First-principles data

* otherwise H-covered Si(001)-2×1, band of the umbrella of GeH3 bonded to Ge (2 modes per cell) at the reacting site after the step Ge2H6(g) → GeH3* + GeH3* (at neighbouring atoms of two dimers in one row (bare Ge and bare Ge)), 2.4 nm² cell: rev-vdW-DF2 (remark: the product may have lower forms) ω<sub>harm</sub> (intensity-weighted mean) 751 cm^-1
* α-cristobalite SiO<sub>2</sub>(101) with a single-silanol density of 4.9 nm⁻², band of the Si-O stretch of OH bonded to Si (mixed with the bend of OH bonded to Si; motion of the slab's own bonds; 4 modes per cell) at the reacting site before the step O-H* + GaMe3 → O-GaMe2* + CH4, lateral cell size 1.6 nm²: rev-vdW-DF2 (remark: such values missed their lab check in r2SCAN+rVV10) ω<sub>harm</sub> (intensity-weighted mean) 893 cm^-1